DFT results

LaAgO2 in R-3m was studied in BEEF-vdW, where its weighted surface energy of the Wulff shape equals 0.57 J m-2, its dominant facet family's share of the equilibrium crystal shape (ECS) area equals 86 %, its flatness of the equilibrium crystal habit equals 1, its elongation of the equilibrium crystal shape equals 1.54 and its 5 nm particle formation energy equals -2.153 eV/atom.

the V2HfC (001) surface in P4/nmm was studied in r2SCAN+rVV10, where its surface formation energy equals 2.38 J m-2.

Within r2SCAN+rVV10, CuBiTe2 in P63mc is found to have a magnetic moment of 0.00 μ_B/atom.

C: diamond with 1 N, 2 Si and 1 H added, and 4 C removed, in charge state −1, structure b7c036 was studied in r2SCAN, where its energy change from the start equals -0.65 eV.